Simulation summary

calcite-type titanium(III) borate was studied in GGA-PBE, where its bulk modulus equals 177 GPa. chalcopyrite GaAlAs2 (I-42d) was studied in r²SCAN, where its density equals 4.48 g/cm³, its energy above competing phases equals 4 meV/atom and its cohesive energy equals 3.58 eV/atom. TiWC2 (P63/mmc) was studied in r²SCAN, where its formation energy equals -0.61 eV per atom. Na2HgF6 (P-1) was studied in r²SCAN, where its magnetic moment equals 0.00 μB per atom. arsenolite (arsenious oxide) was studied in r2SCAN+D4, where its lattice energy equals 128.7 kJ/mol. YTiB4 (P6/mmm) (compare: mixture) was studied in LDA, where its calculated band gap in LDA equals 0.00 eV. Within derived from the RPA on formation and cohesion (on PBEsol's orbitals), Pd2In3 (P-3m1) is found to have a formation energy of a compound per In atom by the RPA of -0.90 eV. La2Co5C3 (P4/mbm) was studied in r²SCAN, where its formation energy equals -0.10 eV per atom. ScWB4 (Immm) was studied in GGA-PBE, where its density equals 8.27 g/cm³, its cohesive energy equals 6.91 eV/atom and its states at Fermi level equals 0.28 per eV per atom. Within GGA-PBE, ZnMnFe2O6 (R3) is found to have a density of 5.42 g/cm³ and a cohesive energy of 4.71 eV/atom. BaH(NH2) (C2/m) was studied in r²SCAN, where its magnetic moment equals 0.00 μB per atom. Within r²SCAN, Ti4VSi3 (I4/mcm) is found to have a density of 4.63 g/cm³, an energy above competing phases of 18 meV/atom, a cohesive energy of 5.46 eV/atom and a states at Fermi level of 0.66 per eV per atom.